rev-vdW-DF2 predicts that N2H4/Ir(211) (methylcyclopentadienyl precoverage 1.6 nm⁻²) (lateral cell area: 1.82 nm²) (remark: this method missed its lab check on clean surfaces; the clean surface's cell may differ in width) has an adsorption energy difference from the bare surface (positive if weaker) of 0.43 eV.

r2SCAN+rVV10//rev-vdW-DF2 predicts that SiH3Cl adsorbed on the Ru/Si-terminated (110) facet of RuSi with CsCl-type structure at an Si precoverage of 14.4 per nm² (lateral cell area: 0.97 nm²) (remark: the same calculation in rev-vdW-DF2 missed its lab check on clean surfaces; an adsorbed state may be short-lived; it may split as it lands; it binds differently on the clean surface) has an adsorption energy difference from the bare surface (positive if weaker) of 1.58 eV.

RPBE//rev-vdW-DF2 predicts that AlH3(N(CH3)3) adsorbed on Al-terminated Al3Ti(110) precovered with 15.0 F per nm² (lateral cell area: 1.4 nm²) (remark: the same calculation in rev-vdW-DF2 missed its lab check on clean surfaces; the surface itself rearranges; the layer rearranges into a lower form than its reference; an adsorbed state may be short-lived; it may split as it lands; may include a further rebuilding of the surface; it binds differently on the clean surface) has an adsorption energy difference from the bare surface (positive if weaker) of 0.41 eV.

optB88-vdW//rev-vdW-DF2 gives SiH4 at Si-terminated MoSi2(112) (tetragonal polymorph) precovered by 1.8 C6H6 per nm² (lateral cell area: 1.65 nm²) (remark: the same calculation in rev-vdW-DF2 missed its lab check on clean surfaces; the clean surface's cell may differ in width) an adsorption energy difference from the bare surface (positive if weaker) of -0.11 eV.

optB88-vdW//rev-vdW-DF2 gives atomic H adsorbed on Al/Ni-terminated NiAl(110) precovered with 1.2 iPr-amd per nm² (1.64 nm² cell, iPr-amd: N,N'-diisopropylacetamidinate) (remark: the same calculation in rev-vdW-DF2 missed its lab check on clean surfaces; the clean surface's cell may differ in width) an adsorption energy difference from the bare surface (positive if weaker) of -0.06 eV.

r2SCAN+rVV10//rev-vdW-DF2 gives chd adsorbed on Rh(111) precovered with 1.9 (MeCp) per nm² (1.57 nm² cell, chd: 1,3-cyclohexadiene) (remark: the same calculation in rev-vdW-DF2 missed its lab check on clean surfaces; the slab's lower magnetic state isn't used; the clean surface's cell may differ in width) an adsorption energy difference from the bare surface (positive if weaker) of 0.28 eV.

rev-vdW-DF2 gives CH3CH2I adsorbed on Ru(0001) precovered with 1.3 dmpd per nm² (1.59 nm² cell, dmpd: 2,4-dimethylpentadienyl) (remark: this method missed its lab check on clean surfaces; the clean surface's cell may differ in width) an adsorption energy difference from the bare surface (positive if weaker) of 0.14 eV.

RPBE//rev-vdW-DF2 predicts that AlH(CH3)2 adsorbed on Al/Sc-terminated Al3Sc(111) precovered with 2.5 Me-amd per nm² (2.03 nm² cell, Me-amd: N,N'-dimethylacetamidinate) (remark: the same calculation in rev-vdW-DF2 missed its lab check on clean surfaces; an adsorbed state may be short-lived; the clean surface's cell may differ in width) has an adsorption energy difference from the bare surface (positive if weaker) of 1.40 eV.